At the DFT (PBEsol) level, Ni4PtFe5 [P4/mmm] ([100]–[001] shear strain: +5.4%) shows an average distance from each atom to its closest neighbor of 2.446 Å, a d_min(Fe–first shell) of 2.434 Å and a longest Fe bond length in the first coordination shell of 2.707 Å.

According to optB88-vdW, AlSc2InN4 [P3m1] has an average electron effective mass of 0.30 m_0.

According to DFT (PBEsol), BT2 [C2] (-3.6% (100) biaxial strain, out-of-plane dimension fixed) has a calculated E_g^dir of 2.490 eV.

According to optB86b-vdW, PdNiMn2 [P4/mmm] has a density of states N(E) averaged over approximately E_F ± 0.4 eV of 0.705 states/eV per atom and a highest spin moment of any atom of 3.466 μB.

According to DFT (PBEsol), VTaN2 [Amm2] has an average volume per atom of 9.6 Å³/atom.

At the DFT (PBEsol) level, NaAgO [F-43m] (+2% biaxial strain in the (001) plane) (remark: without LO-TO splitting) shows a highest phonon wavenumber at q = 0 (without LO–TO splitting) of 244 1/cm.

According to AM05, Bi3P [Cm] has an average volume per atom of 30.2 Å³/atom.

According to GFN1-xTB (tight binding), Ge9Si [Imm2] has an average volume per atom of 24.1 Å³/atom.

At the PET-OMat-S (machine-learned potential) level, MoWRu4Co2 [P-6m2] (+2% biaxial strain in the (0001) plane) shows an average volume per atom of 14.1 Å³/atom.

According to DFT (r2SCAN), η-Sn4Au [Ccce] (+0.5% biaxial strain parallel to (001)) has a density of states N(E) averaged over approximately E_F ± 0.2 eV of 0.411 states/eV per atom, an E_strain of 0.486 meV atom⁻¹ and a half-trace of the in-plane stress tensor (compression negative) of 0.508 GPa.

According to DFT (r2SCAN), MoY6O12 [R-3] has a calculated bandgap energy of 2.61 eV.

According to PET-OMat-S (machine-learned potential), Ir3LaGeSi [P6/mmm] (-1.5% biaxial strain parallel to (0001)) has an average volume per atom of 17.2 Å³/atom.